DFT results

Ba2TiPbO6 (No. 225) / r2SCAN (remark: doubtful) / hole effective mass mh* harmonically averaged over directions: 1.225 m_e
spinel CdIn2O4 (No. 227), +2.25% isotropic strain within the (110) plane / r2SCAN (remark: doubtful) / hole effective mass mh* harmonically averaged over directions: 2.124 m_e
Li7TaS6 (No. 146) / LDA / hole effective mass mh* harmonically averaged over directions: 0.438 m_e
SrPbSn2O6 (No. 38) / LAK (remark: doubtful) / hole effective mass mh* harmonically averaged over directions: 1.450 m_e
Ca2Ta2O7 (Fd-3m) / revTPSS / hole effective mass mh* harmonically averaged over directions: 1.632 m_e
TiO2 (P6422), -3% biaxial strain in the (0001) plane, other dimensions held / LDA / hole effective mass mh* harmonically averaged over directions: 1.875 m_e / strain energy: 17.24 meV atom⁻¹ / average in-plane stress (σxx + σyy)/2 (tensile > 0): -4.935 GPa; vs measured: unstrained TiO2 (anatase, I41/amd): hole mass = 0.8 m_e
ordered ZnSn0.5Ge0.5O3 (No. 146) / PBE / hole effective mass mh* harmonically averaged over directions: 2.672 m_e
cubic BaTiO3 (Pm-3m), +1.5% biaxial strain in the (001) plane / optB88-vdW / hole effective mass mh* harmonically averaged over directions: 1.161 m_e / strain energy: 5.808 meV atom⁻¹ / average in-plane stress (σxx + σyy)/2 (tensile > 0): 4.503 GPa
ordered CsCl0.5Br0.5 (No. 123), +1.5% isotropic strain within the (001) plane / PBEsol / hole effective mass mh* harmonically averaged over directions: 1.028 m_e / strain energy: 1.847 meV atom⁻¹ / average in-plane stress (σxx + σyy)/2 (tensile > 0): 0.548 GPa
Ca2F3Cl (R3m), at 2 GPa / PBEsol (remark: doubtful) / hole effective mass mh* harmonically averaged over directions: 1.931 m_e
ordered CsPbCl1.5I1.5 (No. 25), P = 0.5 GPa / PBE / hole effective mass mh* harmonically averaged over directions: 0.249 m_e
ordered Hf0.75Zr0.25O2 (No. 10) / r2SCAN / hole effective mass mh* harmonically averaged over directions: 1.932 m_e